Crystal; Case; Theory; Largest lasting moment of a d shell in the paramagnet [μB]; Largest instantaneous moment of a d shell [μB]
cubic GaN; Cr on the Ga site, 3.7% Cr; PBEsol+DMFT; 2.839; 3.026